1. bare Mo(110), reaction Ru(EtCp)2 → C14H17Ru* + H* (by C-H scission; Ru(EtCp)2 = bis(ethylcyclopentadienyl)ruthenium) at a full inhibitor layer of bis(dimethylamino)dimethylsilane (bound by SiMe2(NMe2)2 → SiC6H17N2* + ½ H2; 2.0 per nm²), less one molecule per cell,, 1.54 nm² cell, gas at 10 Pa: transition-state theory on optB88-vdW//r²SCAN+rVV10 (remark: not checked against measurements; an unconfirmed saddle; the inhibitors move aside, over an unknown barrier; with estimated vibrations) log10 of the reverse rate constant in s⁻¹ at 250 °C 10.4, log10 γ (γ = reaction probability per collision) at 250 °C 0.0